With r2SCAN+U, we obtain for BiMnVO5 (space group P-1) (remark: without LO-TO splitting) a highest optical phonon frequency at Γ of 867 1/cm.
Calculations on HgZn3Te4 (space group Pmn21) with r2SCAN+rVV10 (remark: without LO-TO splitting) yield a highest optical phonon frequency at Γ of 188 1/cm.
With r2SCAN+rVV10, we obtain for Ba3Ge2P4 (space group P21/c) (remark: without LO-TO splitting) a highest optical phonon frequency at Γ of 331 1/cm.
Calculations on HfZrO4 (space group P21) with r²SCAN (remark: without LO-TO splitting) yield a highest optical phonon frequency at Γ of 733 1/cm.